At the r2SCAN+rVV10 level, amorphous Si88N12 at 2.424 g/cm³ (remark: a learned potential made the glass; this method failed its lab check; its conductivities tend to be low) shows a thermal conductivity at room temperature from Allen-Feldman theory of 0.796 W/(m K) and a thermal diffusivity a (T = 300 K) of 0.454 mm²/s.